Crystal, Space group, System, Functional, ⁶⁹Ga quadrupole coupling constant [MHz], N↑ − N↓ in the atom's Voronoi cell [electrons]
wurtzite GaN, P63mc, "In on Ga's site next to Zn on Ga's site, charge 0, spin 1/2, about Cs symmetry, nucleus: Ga with 4 N at 1.91 to 1.95 Å, 3.8 Å from the atom with the most spin, mean of 2 alike", PBEsol on HSE06 geometries, -8.26, 0.000